Calculated properties

Q: What does HSEsol give for HgPd4La [#216]?
A: The electronic density of states near the Fermi level (within about 0.4 eV) is 0.291 states/eV per atom.

Task: estimate the r2SCAN+rVV10 result for Ti4MgN5 [#71].
Answer: formation energy from the elements -1.88 eV atom⁻¹

Task: estimate the r2SCAN meta-GGA result for a neutral Cu vacancy (site 2 of 7) in AlCu14Au [#38] (48-atom cell).
Answer: electronic density of states near the Fermi level (within about 0.4 eV) 0.301 states/eV per atom

Task: estimate the DFT-LDA result for a sheet of MoSeTe [#186] (1 layer).
Answer: harmonic mean of the directional hole effective masses 0.845 m_e

Task: estimate the HSE06 hybrid DFT result for an Au2Pd6Pt(0 0 1) slab [#12] (15.8 Å film).
Answer: calculated band gap 0.00 eV

Q: What does r2SCAN meta-GGA give for a neutral Mg vacancy in CsMgBr3 (caesium magnesium bromide) [#194] (30-atom cell)?
A: The mean outward displacement of first-shell atoms from the defect site is 0.072 angstrom and the maximum host-atom displacement is 0.168 angstrom.

Q: What does HSE06 hybrid DFT give for a Co2YLa(0 1 0) slab [#38] (8.0 Å film)?
A: The electronic density of states near the Fermi level (within about 0.2 eV) is 0.358 states/eV per atom.

Q: What does DFT (PBEsol) give for the (110) surface of Ta2Ru [P4/mmm] (9.0 Å film)?
A: The vacuum work function is 4.60 eV.